monoclinic hafnia, (001) face, 5.2 Å film; PW91 (remark: doubtful: it includes the strain energy of another functional's geometry); surface energy per unit area 1.26 J/m2
L12 AgPt3 (Pm-3m); DFT-PBEsol; density of states N(E) averaged over approximately EF ± 0.2 eV 0.909 states/eV per atom; ⟨vF⟩ 4.321 10⁵ m/s
NiSi2, (111) film, about 12 Å thick, with V for the outermost Si; DFT-PBE; WF 3.88 eV
rhombohedral LaAlO3 (R-3c); DFT-PBE; theoretical density 6.373 g/cm3; average distance from each atom to its closest neighbor 2.036 angstrom; lattice parameter a 5.411 angstrom; c-axis lattice parameter 13.19 angstrom; mean nearest-neighbour (NN) distance of lanthanum for a coordination number of 6 2.599 angstrom [expt.: density = 6.51 g/cm³ (pseudocubic perovskite, single crystal, 298 K), a = 3.788 Å (pseudocubic, single crystal, pseudocubic cell)]
Sc4AlInN6 (C2/m, no. 12), (010) face, 14.0 Å film; DFT (r2SCAN); surface energy per unit area 2.80 J/m2
Ba2TiNbO6 (P4/mmm, no. 123); DFT (r2SCAN) (remark: doubtful: it includes the strain energy of another functional's geometry); formation enthalpy -3.23 eV atom⁻¹
low quartz (silica), (0001) face, 7.3 Å film; DFT-PBEsol; ionization energy 8.50 eV [expt.: SiO2 (amorphous): ionisation energy = 9.4 eV]
Hf2Ta3C5 (C2/m), P substituting for C (next to 6 Hf), 1 in 15; DFT-PBEsol; lattice parameter a 5.565 angstrom; b 3.213 angstrom; c-axis lattice parameter 13.25 angstrom; mean distance between the dopant and its 6 nearest neighbours 2.437 angstrom; relative change in volume per atom 2.709 %